Sr2Au4ZnGa3 (P-4m2)
functional: r2SCAN
CIELAB lightness L*: 87
a*: -1
CIE 1976 b* coordinate: 1
chroma (C*ab): 1

intermetallic La₆IrPt₅ (C2/m)
functional: r2SCAN
CIELAB lightness L*: 78
a*: 14
CIE 1976 b* coordinate: 15
chroma (C*ab): 21

Ni2PdS4 (Fd-3m)
functional: r2SCAN
CIELAB lightness L*: 79
a*: -1
CIE 1976 b* coordinate: 14
chroma (C*ab): 14

TaHS (P3̄m1)
functional: r²SCAN+rVV10
CIELAB lightness L*: 67
a*: 1
CIE 1976 b* coordinate: -2
chroma (C*ab): 2

YbPdAl (Pnma)
functional: r2SCAN
CIELAB lightness L*: 82
a*: 0.00
CIE 1976 b* coordinate: 3
chroma (C*ab): 3

intermetallic Nb₃V₃Rh₂ (R32)
functional: r2SCAN
CIELAB lightness L*: 87
a*: -2
CIE 1976 b* coordinate: 5
chroma (C*ab): 5

intermetallic In₄Ga₅Sn₂ (P2/m)
functional: r2SCAN
CIELAB lightness L*: 94
a*: 1
CIE 1976 b* coordinate: 1
chroma (C*ab): 1

La₄CO₃ (P2/c)
functional: r2SCAN
CIELAB lightness L*: 55
a*: -4
CIE 1976 b* coordinate: 16
chroma (C*ab): 16

MnFeAs (P-62m)
functional: r2SCAN
CIELAB lightness L*: 75
a*: -1
CIE 1976 b* coordinate: 5
chroma (C*ab): 5

Ta₂FeB₂ (tantalum iron boride) (Immm)
functional: r2SCAN
CIELAB lightness L*: 75
a*: 0.00
CIE 1976 b* coordinate: 5
chroma (C*ab): 5

Au₂AsP₂ (C2/m)
functional: r2SCAN
CIELAB lightness L*: 74
a*: -1
CIE 1976 b* coordinate: 1
chroma (C*ab): 2

LaRh4Sn (F-43m)
functional: r2SCAN
CIELAB lightness L*: 85
a*: 2
CIE 1976 b* coordinate: 8
chroma (C*ab): 9